| crystal | symmetry | functional | remark | formation energy referenced to the Fm3̄m phases of LaP and YP [meV atom⁻¹] |
|---|---|---|---|---|
| cubic Y₃LaP₄ | #221 | vdW-DF-C09 | doubtful: it includes the strain energy of another functional's geometry | 41.41 |